Computed values

| Crystal | System | Theory | Remark | Result |
|---|---|---|---|---|
| otherwise Cl-covered Si(001)-2×1 | reaction Ge2H6(g) → GeH3* + GeH3* (dissociative adsorption) at the two atoms of one dimer (bare Si and bare Si), 2.36 nm² cell | RPBE//r²SCAN+rVV10 | r2SCAN+rVV10 missed its lab check on barriers; a lower path may exist | forward reaction barrier from the adsorbed state 1.20 eV; apparent barrier referenced to separated reactants 1.13 eV; reverse barrier 2.62 eV |
| non-crystalline SiO₂ with 4.1 surface OH per nm² | reaction O-H* + O-InMe2* → (O)2InMe* + CH4 (later ligand exchange; following O-H* + InMe3 → O-InMe2* + CH4; the grafted In is bonded to one O of the surface), 1.45 nm² slab cell | rev-vdW-DF2//r²SCAN+rVV10 | r2SCAN+rVV10 missed its lab check on barriers; one patch of a glass that a learned potential made | energy barrier 1.03 eV; barrier for the back reaction of the adsorbed products 0.98 eV |